* monoclinic CsHgVCl6 (C2, monoclinic): r²SCAN+U+rVV10 shifted to the HSE06 gap refractive index at long wavelengths 1.75, electronic permittivity 3.06, refractive index at 589 nm 1.79, birefringence at long wavelengths 0.054, birefringence at 589 nm 0.065, Abbe number 23
* monoclinic Sc8Cu2Al (C2/m, monoclinic): r2SCAN magnetic moment 0.0 μB per atom
* orthorhombic magnesium dititanate (Cmcm, orthorhombic): r2SCAN electron mass (along a) 0.82 m_e, electron mass (along c) 1.2 m_e
* monoclinic Ni6Al3Si (P21/m, monoclinic): r2SCAN absorption of a small sphere in water (400 to 700 nm) 24 μm²/μm³, absorption of a small sphere in water (700 to 1350 nm) 7.1 μm²/μm³
* orthorhombic Ba5Ga4Te4S7 (Imm2, orthorhombic): HSE06 theoretical least direct gap 1.92 eV, theoretical band gap with spin-orbit coupling 1.84 eV, theoretical least direct gap with spin-orbit coupling 1.84 eV
* trigonal NbW2Te2Se4 (P3m1, trigonal): r²SCAN+rVV10 site moments (Nb) 0.35 μB
* Sc3Al5O12 (Ia-3d): r2SCAN formation energy -3.5 eV per atom
* Fe2TiAl (Fm-3m): r2SCAN formation energy -0.3 eV per atom
* monoclinic CdCo2Br6 (C2/m, monoclinic): r²SCAN+U+rVV10 shifted to the HSE06 gap refractive index at long wavelengths 1.91, electronic permittivity 3.65, refractive index at 589 nm 1.97, birefringence at long wavelengths 0.023, birefringence at 589 nm 0.028, Abbe number 22
* TaPd12Au3 (P4/mmm): r2SCAN nearest neighbours (Pd–Pd) 2.73 Å, nearest neighbours (Ta–Pd) 2.73 Å, nearest neighbours (Pd–Au) 2.80 Å
* cubic zinc indium selenide (Fd-3m, cubic): r²SCAN+rVV10 electron effective mass 0.08 electron masses
* orthorhombic Rb3LiSe2 (Ibam, orthorhombic): r²SCAN+rVV10 volume 33 Å³ per atom
* monoclinic RbPHS3 (C2/m, monoclinic): r2SCAN hole mass (at 4° from a) 0.88 m_e, hole mass (along b) 0.92 m_e, hole mass (at 4° from the normal to the ab plane) 10 m_e
* tetragonal MgPt6Bi (P4/mmm, tetragonal): r2SCAN plasma frequency 3.24 eV, rms Fermi velocity 3.63 ×10⁵ m/s, resistivity times mean free path 19.2 ×10⁻¹⁶ Ω m², lowest plasma frequency 3.13 eV, highest plasma frequency 3.29 eV, resistivity times mean free path along best axis 18.5 ×10⁻¹⁶ Ω m²
* CoRh2Te4 (C2/m): r2SCAN (remark: metallic, and in good metals electrons carry most of the heat) bulk over shear modulus 1.75, longitudinal sound speed 3.82 km/s, transverse sound speed 2.18 km/s, mean sound speed 2.42 km/s, Debye temperature 257 K, minimum lattice thermal conductivity 0.58 W/(m K)
* orthorhombic KCeCuTe3 (Cmcm, orthorhombic): HSE06 theoretical least direct gap 1.37 eV, theoretical band gap with spin-orbit coupling 0.96 eV, theoretical least direct gap with spin-orbit coupling 1.16 eV
* monoclinic Rb3LaAc2O6 (C2/m, monoclinic): r²SCAN shifted to the HSE06 gap refractive index at long wavelengths 1.84, electronic permittivity 3.39, refractive index at 589 nm 1.87, birefringence at long wavelengths 0.069, birefringence at 589 nm 0.076, Abbe number 36
* monoclinic Mg6Ir3Zn (C2/m, monoclinic), 193Ir Mössbauer parameters: r2SCAN mean isomer shift against Ir metal 1.28 mm/s
* tetragonal SrAgCu2F8 (I-4, tetragonal): r2SCAN formation energy -2.2 eV per atom
* monoclinic Y3Si2O6Cl5 (C2/m, monoclinic): HSE06 theoretical least direct gap 6.19 eV, theoretical band gap with spin-orbit coupling 6.13 eV
* monoclinic CsPaCl5 (C2/c, monoclinic): r²SCAN+rVV10 electron mass (along c) 8.8 m_e
* monoclinic Ca2CrF6 (P21/c, monoclinic): r²SCAN+U shifted to the HSE06 gap refractive index at long wavelengths 1.41, electronic permittivity 2.00, refractive index at 589 nm 1.42, birefringence at long wavelengths 0.017, birefringence at 589 nm 0.017, Abbe number 78
* CrMo2S4 (C2/c): r2SCAN elastic constant (C46) 16.1 GPa
* monoclinic Ni2Pd3O8 (C2/m, monoclinic): r²SCAN+U shifted to the HSE06 gap refractive index at long wavelengths 2.79, electronic permittivity 7.80, refractive index at 589 nm 3.10, birefringence at long wavelengths 0.185, birefringence at 589 nm 0.237, onset of direct absorption at 1 per μm 2.54 eV